Simulation summary

Q: What does r2SCAN+rVV10 give for tetragonal P42/nmc Hf₀.₅Zr₀.₅O₂ with Mg substituting 6.25% of the cation sites and charge-compensating vacancies on 3.12% of the O sites (Hf₁₅Zr₁₅Mg₂O₆₂ SQS supercell, one configuration, matched to the polar phase's (001) plane at 0% biaxial strain, own lowest-energy orientation)?
A: The mean bond length of magnesium atoms is 2.049 Å.

Q: What does r2SCAN+rVV10 give for a superlattice of alternating (110) layers of rock-salt MgO and ZnO (2 and 1 cation planes in turn, stress-free, space group Immm) (remark: not checked against measurements)?
A: The avg. bond distance for Mg is 2.097 Å, the shortest Mg bond length is 2.085 Å, the ECN of Mg is 6, the max. Mg displacement from ideal site is 0.01 Å, the avg. bond distance for Zn is 2.124 Å and the shortest Zn bond length is 2.104 Å.

Q: What does r2SCAN+rVV10 give for B1 MgO with 1 substitutional Zn on the Mg sublattice per 16-formula-unit supercell (stress-free, space group Im-3m) (remark: not checked against measurements)?
A: The avg. bond distance for Mg is 2.094 Å, the shortest Mg bond length is 2.070 Å, the ECN of Mg is 6, the max. Mg displacement from ideal site is 0.00 Å, the avg. bond distance for Zn is 2.122 Å and the shortest Zn bond length is 2.122 Å.